DFT results

| crystal | case | functional | remark | activation energy Ea (reference: reactants adsorbed separately) [eV] |
|---|---|---|---|---|
| MoOCl3* + Zn* → MoOCl2* + ZnCl* on Mo(110) (14.3 Zn/nm² precoverage) | 1.12 nm² cell | r2SCAN+rVV10//rev-vdW-DF2 | the same calculation in rev-vdW-DF2 missed its lab check on clean surfaces' barriers; a lower minimum lies just before the saddle; the top lies below the separated reactants or products | -0.07 |
| ligand-elimination step Rh(CH2CHCH2)* + O* → Rh* + CH2CH(CH2)O* on Rh(100) | - | rev-vdW-DF2 | this method missed its lab check; the saddle is only one stage's, and another may be higher; DFT didn't follow the whole path | 1.59 |
| the reaction Ti(CH3)2Cp2* + H* → Ti(CH3)2(Cp)* + CpH* on Si-terminated C54-TiSi2(111) precovered with 13.2 H per nm² | 1.82 nm² cell | rev-vdW-DF2 | this method missed its lab check on clean surfaces' barriers; the surface itself rearranges; the layer rearranges into a lower form than its reference; the layer has a lower arrangement that the search missed; the search may have missed a lower arrangement of the layer; may include a further rebuilding of the surface; only an estimate, as no saddle converged | 1.66 |
| Co(acac)3 + O → Co(CH3C(O)CHC(CH2)O)(acac)2 + OH (reactants and products adsorbed on Co(0001)) | acac: acetylacetonate | r2SCAN+rVV10//rev-vdW-DF2 | the same calculation in rev-vdW-DF2 missed its lab check; its magnetic state may differ from rev-vdW-DF2's; the barrier may be far too high, as the path may not begin at the reactant's lowest pose; only an estimate, as no saddle converged | 0.87 |
| the reaction CHCCCHCHO* + O* → CHCCCHCO* + OH* on Ir(100) | - | rev-vdW-DF2 | this method missed its lab check | 1.10 |
| reaction HfCp2N* + H* → HfCpN* + CpH* on Hf/N-terminated HfN(100) | - | r2SCAN+rVV10//rev-vdW-DF2 | the same calculation in rev-vdW-DF2 missed its lab check; an adsorbate's ring lies on the surface, and has nearly left its metal; the saddle is only one stage's, and another may be higher; the barrier may be far too high, as the path may not begin at the reactant's lowest pose; DFT didn't follow the whole path | 2.51 |
| the reaction ZrBr4* + AlI2* → AlBrI2* + ZrBr3* on Al-terminated D023-ZrAl3(110) | - | r2SCAN+rVV10//rev-vdW-DF2 | the same calculation in rev-vdW-DF2 missed its lab check; further bonds break past the saddle | 0.81 |
| reaction of adsorbed MoF6 with adsorbed hydrogen to form adsorbed MoF5 and adsorbed HF on Mo/Si-terminated tetragonal MoSi2(110) | - | RPBE//rev-vdW-DF2 | the saddle is only one stage's, and another may be higher; a lower path, on which other bonds change too, may exist; DFT didn't follow the whole path; the saddle is mainly another motion than the bond's breaking | 0.95 |
| reaction Co(iPr-amd)2* + H* → Co(iPr-amd)* + HiPr-amd* on Co/Si-terminated CoSi2(110) | HiPr-amd: N,N'-diisopropylacetamidine, iPr-amd: N,N'-diisopropylacetamidinate | optB88-vdW//rev-vdW-DF2 | the same calculation in rev-vdW-DF2 missed its lab check; the saddle is only one stage's, and another may be higher; the barrier may be far too high, as the path may not begin at the reactant's lowest pose; DFT didn't follow the whole path | 0.62 |
| the reaction Ru(CH2CHCHCH2)(PhEt)* + O* → Ru(CH2CHCCH2)(PhEt)* + OH* on Ru(10-15) precovered with 5.9 O per nm² | 1.69 nm² cell, PhEt: ethylbenzene | rev-vdW-DF2 | this method missed its lab check on clean surfaces' barriers; the layer rearranges into a higher form than its reference, and a lower one may exist; the search may have missed a lower arrangement of the layer | 1.73 |
| reaction of adsorbed Ni(tmeda)(C2H5)Cl with adsorbed H to give adsorbed Ni(tmeda)Cl and adsorbed C2H6 on Ni(111) | tmeda: tetramethylethylenediamine | optB88-vdW//rev-vdW-DF2 | the same calculation in rev-vdW-DF2 missed its lab check; the barrier may be far too high, as the path may not begin at the reactant's lowest pose; only an estimate, as no saddle converged; further bonds break past the saddle | 0.54 |
| Langmuir–Hinshelwood reaction between Al(N(CH3)2)3* and CoCl2* yielding Al(N(CH3)2)3Cl* and CoCl* on the Al/Co-terminated CoAl(110) slab | - | RPBE//rev-vdW-DF2 | the program warned about an electronic state; the barrier may be far too high, as the path may not begin at the reactant's lowest pose | 0.72 |
| reaction WBr5* + B* → WBr4* + BBr* on the W(110) surface | - | rev-vdW-DF2 | this method missed its lab check; close to its periodic image, so may depend on the cell's size; the path's real top is probably higher; only an estimate, as no saddle converged; further bonds break past the saddle | 0.41 |
| the reaction NH2* + O* → NH* + OH* on Al/Cu-terminated η2-CuAl(001) (axes b < c < a) | - | RPBE//rev-vdW-DF2 | - | 1.14 |
| reaction CH3C(CH)O* + O* → CH3C(C)O* + OH* on the Pt(111) surface | - | r2SCAN+rVV10//rev-vdW-DF2 | the same calculation in rev-vdW-DF2 missed its lab check; a lower path, on which other bonds change too, may exist | 1.52 |
| reaction Al(CH3)2Cl2* + TiCl3* → Ti(CH3)Cl3* + Al(CH3)Cl2* on the Al-terminated Al3Ti(110) surface | - | optB88-vdW//rev-vdW-DF2 | the same calculation in rev-vdW-DF2 missed its lab check; the barrier may be too low, as DFT didn't follow the whole path; only an estimate, as no saddle converged | 0.66 |
| reaction Al(CH3)2Cl2* + NiCl* → Al(CH3)Cl2* + Ni(CH3)Cl* on the Al-terminated Ni2Al3(10-11) surface | - | r2SCAN+rVV10//rev-vdW-DF2 | the same calculation in rev-vdW-DF2 missed its lab check; the saddle is only one stage's, and another may be higher; DFT didn't follow the whole path | 0.32 |
| the reaction H2* + Cl* → HCl* + H* on Si-terminated HfSi(210) (axes b < c < a) | - | r2SCAN+rVV10//rev-vdW-DF2 | the same calculation in rev-vdW-DF2 missed its lab check; freeing the products takes more than this barrier; a reactant or product has no intact minimum | 1.54 |
| reaction NbBr5* + H* -> NbBr4* + HBr* on silicon-terminated NbSi2(10-12) precovered with 9.8 H/nm² | 1.53 nm² cell | optB88-vdW//rev-vdW-DF2 | the same calculation in rev-vdW-DF2 missed its lab check on clean surfaces' barriers; the surface itself rearranges; the layer rearranges into a higher form than its reference, and a lower one may exist; it may split as it lands; the barrier may be too high, as the path starts above the reactants' lowest state; the saddle has no imaginary mode on a rigid slab | 1.69 |
| RuCl4* + AlH2* → AlH2Cl* + RuCl3* step on the (110) surface of RuAl with mixed Al/Ru termination | - | RPBE//rev-vdW-DF2 | further bonds break past the saddle | 1.02 |
| the reaction AlI3* + NiCl2* → AlClI3* + NiCl* on Al-terminated NiAl(100) | - | optB88-vdW//rev-vdW-DF2 | the same calculation in rev-vdW-DF2 missed its lab check; close to its periodic image, so may depend on the cell's size; further bonds break past the saddle | 0.45 |
| reaction HI* + O* → OH* + I* on Si-terminated ZrSi2(021) (axes c < a < b) | - | rev-vdW-DF2 | this method missed its lab check | 0.25 |
| surface reaction Ta(CH3O)2(NH2)(ads) + H(ads) → Ta(CH3O)(NH2)(ads) + CH3OH(ads) on N-terminated ε-TaN(10-11) | - | r2SCAN+rVV10//rev-vdW-DF2 | the same calculation in rev-vdW-DF2 missed its lab check; probably too high; only an estimate, as no saddle converged | 1.72 |
| TiCl* + H* → Ti* + HCl* on Ti5Si3(0001) (mixed Si/Ti termination) | - | r2SCAN+rVV10//rev-vdW-DF2 | the same calculation in rev-vdW-DF2 missed its lab check; run without spin, with rev-vdW-DF2's change with spin added; the program warned about an electronic state; the path's real top is probably higher; probably too high; only an estimate, as no saddle converged | 3.66 |